Q: What does r²SCAN+rVV10 give for tetragonal Li2CN2(101) with a hexagonal Ho(0001) overlayer?
A: The shortest distance across is 2.50 Å and the interface dipole is 1.93 eV.